Calculated properties

MS-B86bl run on hexagonal YTi₂Al₆ intermetallic (P6/mmm) finished: computed band gap = 0.0 eV
evGW@r2SCAN run on monoclinic scandium indium aluminum nitride ScInAl₂N₄ (C2/m), biaxial ε_∥ = +0.8%, (100) plane finished: computed band gap = 3.7 eV
mBJ run on rhombohedral K₃TaSeTe₃ (R3m) finished: computed band gap = 1.9 eV
DFT (r2SCAN) run on RePt3 (I4/mmm) finished: computed band gap = 0.0 eV
hybrid DFT (HSE06) run on tetragonal Hf₂AgIn intermetallic (P4/mmm) finished: computed band gap = 0.0 eV
MS1 run on VF2Cl2 (P2/c), at 1.5 GPa finished: computed band gap = 0.7 eV
HSEsol run on tetragonal BaLa₂Hg₃ intermetallic (P4/mmm) finished: computed band gap = 0.0 eV
LAK run on Heusler ZrNi₂In finished: computed band gap = 0.0 eV
HSE12s run on rhombohedral lanthanum nickel germanide LaNiGe₂ (R-3m) finished: computed band gap = 0.0 eV
DFT (PBEsol) run on hexagonal Pt₅Cu intermetallic (P-62m) finished: computed band gap = 0.0 eV
DD-RSH-CAM run on rhombohedral magnesium lanthanum hafnium oxide MgLa₂HfO₆ (R-3) finished: computed band gap = 7.5 eV
MN12-SX run on orthorhombic ZnAgAsO₄ (Cmcm) finished: computed band gap = 2.3 eV
DFT (PBEsol) run on hexagonal barium strontium arsenide BaSrAs₂ (P-6m2) (remark: doubtful: the gap is so narrow that the bands may be crossed or inverted) finished: computed band gap = 0.0 eV
GFN1-xTB (tight binding) run on monoclinic Zr₄Se₃S₅ (Cm) (remark: doubtful: it relaxed to a cell whose proportions differ from the given one's by over 8%) finished: computed band gap = 0.2 eV
MS-PBEl run on tetragonal Ti₈Si₅C (I-4) finished: computed band gap = 0.0 eV
hybrid DFT (HSE06) run on rhombohedral CdAs₂PbO₆ (R3), fixed CdSb₂PbO₆ cell finished: computed band gap = 2.0 eV